Computed values

Compound & Case & Theory & Remark & Harmonic wavenumber [cm-1] \\
\hline
α-cristobalite SiO₂(101) with a single-silanol density of 4.9 nm⁻² & band of the torsion of OH bonded to Si (one mode per cell) at the reacting site after the step O-HfCl3* + N2H4 → O-HfCl2(NHNH2)* + HCl (earlier: HfCl4 binds at O-H and loses Cl as HCl), cell area 1.6 nm² & PBEsol & such values missed their lab check in r2SCAN+rVV10; the product may have lower forms & 824 \\
OH-covered monoclinic HfO₂(-111) (2.3 terminal OH nm⁻², 2.3 bridging OH nm⁻²) & band of the O-H stretch of weakly hydrogen-bonded OH bonded to Hf (one mode per cell) at the reacting site before the step (O)2HfCl2* + H2O → (O)2HfCl(OH)* + HCl (earlier: HfCl4 binds at O-H and loses Cl as HCl, then the grafted group loses Cl as HCl to another O-H), cell area 1.3 nm² & rev-vdW-DF2 & such values missed their lab check in r2SCAN+rVV10 & 3604 \\